First-principles data

At the r2SCAN level, Y$_6$C$_2$OS$_3$ (C2/m, monoclinic) shows a position of the reflectivity dip of 710 nm and a dip reflectivity R$_{dip}$ of 10 %.
At the r2SCAN level, Hf$_2$Pd (I4/mmm, tetragonal) shows a position of the reflectivity dip of 420 nm and a dip reflectivity R$_{dip}$ of 52 %.
At the r2SCAN level, Sc$_4$Pd$_2$CuAu (R-3m, rhombohedral) shows a position of the reflectivity dip of 490 nm and a dip reflectivity R$_{dip}$ of 21 %.
According to r2SCAN, Sr2IrInN (P4/mmm) has a position of the reflectivity dip of 460 nm and a dip reflectivity R$_{dip}$ of 42 %.
According to r2SCAN, BaIn$_5$ (Cmmm, orthorhombic) has a position of the reflectivity dip of 440 nm and a dip reflectivity R$_{dip}$ of 70 %.
At the r2SCAN level, Lu$_2$NiSn$_6$ (Cmmm, orthorhombic) shows a position of the reflectivity dip of 460 nm and a dip reflectivity R$_{dip}$ of 55 %.
At the r2SCAN level, BaHg$_2$ (P6/mmm, hexagonal) shows a position of the reflectivity dip of 440 nm and a dip reflectivity R$_{dip}$ of 36 %.
At the r2SCAN level, Sr$_2$ZnIn (P4/mmm, tetragonal) shows a position of the reflectivity dip of 530 nm and a dip reflectivity R$_{dip}$ of 58 %.
At the r2SCAN level, PtInSb (F-43m, cubic) shows a position of the reflectivity dip of 670 nm and a dip reflectivity R$_{dip}$ of 42 %.
According to r2SCAN, Ca$_3$AuIn$_3$Sn$_2$ (P-62m, hexagonal) has a position of the reflectivity dip of 450 nm and a dip reflectivity R$_{dip}$ of 53 %.
According to r2SCAN, ZrNiRuIn (F-43m, cubic) has a position of the reflectivity dip of 400 nm and a dip reflectivity R$_{dip}$ of 43 %.
At the r2SCAN level, AuBe$_{12}$ (I4/mmm, tetragonal) shows a position of the reflectivity dip of 570 nm and a dip reflectivity R$_{dip}$ of 43 %.
At the r2SCAN level, Ti$_2$Ga$_3$Al (Cmmm, orthorhombic) shows a position of the reflectivity dip of 710 nm and a dip reflectivity R$_{dip}$ of 50 %.
At the r2SCAN level, LaYZnGa (F-43m) shows a position of the reflectivity dip of 630 nm and a dip reflectivity R$_{dip}$ of 55 %.
According to r2SCAN, Sr$_5$In$_4$Al (P4/mmm, tetragonal) has a position of the reflectivity dip of 570 nm and a dip reflectivity R$_{dip}$ of 53 %.
At the r2SCAN level, Ba$_2$Ga$_7$Al (P-4m2, tetragonal) shows a position of the reflectivity dip of 740 nm and a dip reflectivity R$_{dip}$ of 54 %.
At the r2SCAN level, WMoC$_2$ (Imm2, orthorhombic) shows a position of the reflectivity dip of 520 nm and a dip reflectivity R$_{dip}$ of 47 %.
According to r2SCAN, Zr$_2$Se$_2$S (C2/m, monoclinic) has a position of the reflectivity dip of 530 nm and a dip reflectivity R$_{dip}$ of 21 %.
According to r2SCAN, CoAuTe$_2$ (R-3m, rhombohedral) has a position of the reflectivity dip of 480 nm and a dip reflectivity R$_{dip}$ of 37 %.
At the r2SCAN level, BaGa$_2$Al$_4$ (Cmmm, orthorhombic) shows a position of the reflectivity dip of 630 nm and a dip reflectivity R$_{dip}$ of 66 %.
According to r2SCAN, Ba$_3$Pt$_4$In$_4$ (Immm, orthorhombic) has a position of the reflectivity dip of 500 nm and a dip reflectivity R$_{dip}$ of 40 %.
According to r2SCAN, BaMgCuGa (R3m) has a position of the reflectivity dip of 460 nm and a dip reflectivity R$_{dip}$ of 40 %.
According to r2SCAN+U, TlFeOsO6 (P312) has a position of the reflectivity dip of 480 nm and a dip reflectivity R$_{dip}$ of 24 %.
At the r2SCAN level, Zr$_5$Si$_3$Sb (P6$_3$/mcm, hexagonal) shows a position of the reflectivity dip of 480 nm and a dip reflectivity R$_{dip}$ of 44 %.